Calculated properties

Ir (Fm-3m), cleavage through a sheet of Cu on Ir sites in the (111) plane, 3.91 Cu per nm² or 1 per 4 primitive cells of the plane, neutral cell, cut between atomic planes 2.22 Å apart | r²SCAN | unrelaxed cleavage energy at full separation: 5.014 J m-2
Pd2Si (P-62m), K on Pd's site, the lowest of the inequivalent sites, rich limits set by the pure elements or spontaneous vacancies, ignoring other compounds | r²SCAN (remark: not checked against measurements) | solution energy of K under Pd-rich conditions, relative to bulk K: 2.51 eV | solution energy of K under Si-rich conditions, relative to bulk K: 1.47 eV
H_i point defect near the interface of a-HfO₂ on a-In₂O₃, d = 2.1 Å into a-HfO₂ from interface 1, configuration 1 O at q = +1 and 2 Hf + 1 In at q = -1, EF − EV(a-In₂O₃) = 0, H₂-molecule chemical potential | r²SCAN (remark: one site in one model; not converged with the cell's size; its depth differs with its charge; not checked against measurements) | formation energy, charge state -1: 3.23 eV
α-quartz SiO2(10-10) with 7.6 vicinal silanols per nm², ordered monolayer of the aminosilane C22H49NSi (O-H* + R-SiMe2(NMe2) → O-SiMe2R* + HNMe2, R = octadecyl), 2.55 molecules/nm², 2 per cell | rev-vdW-DF2 (remark: this kind of calculation missed its lab check; such tilts were far too large) | average cant angle of the tails, measured from the surface normal: 62 degrees
cubic InAl₃As₄ (P4̄3m, No. 215), substitutional barium impurity at the indium site, chemically ordered alloy, growth conditions giving the lowest formation energy, Δμ(Ba) = -2.64 eV, Δμ(In) = -0.63 eV with respect to elemental Ba and In | r²SCAN with HSE06 band edges (remark: the defect may not keep this charge in a larger cell; not checked against measurements) | formation energy in the +3 charge state with the Fermi level at the valence band maximum: 3.73 eV
H-covered In₀.₅Ga₀.₅P(001) (2×2), band of the antisymmetric C-H stretch of CH3 bonded to Zn (2 modes per cell) at the reacting site after the step Zn(CH3)2(g) + H* → ZnCH3* + CH4(g) (at a surface P atom; with one H on each dimer), in-plane cell area of 1.3 nm² | GGA-PBEsol (remark: the product may have lower forms) | average interatomic distance in the bonds that stretch: 1.102 Å
pristine Rh(111) slab, band of the rock of NH2 bonded to N and Rh (mixed with the twist of NH2 bonded to N and Rh; bend of NH bonded to N and two Rh; one mode per cell) at the reacting site after the step N2H4 → NHNH2* + H* (N2H4 dissociates at a bond to H), in-plane cell area of 1.0 nm² | rev-vdW-DF2 (remark: not checked against measurements; the product may have lower forms) | surface-normal component of the infrared intensity per cell: 0.0 km/mol
3C-SiC(001)-2×1 with H on all other surface sites, reaction C2H5* → H* + C2H4(g) (β-hydride elimination; the group's β H atom goes to the Si atom that bore the alkyl) at the two atoms of one dimer (Si-C2H5 and Si-H), A = 1.52 nm² per surface cell | HSE06-D3(BJ)//r²SCAN+rVV10 (remark: not checked against measurements; other bonds change too) | reaction energy to the separated products: 3.25 eV | energy of reaction to the adsorbed products (desorption not included): 2.99 eV | desorption energy of the gas-phase product: 0.26 eV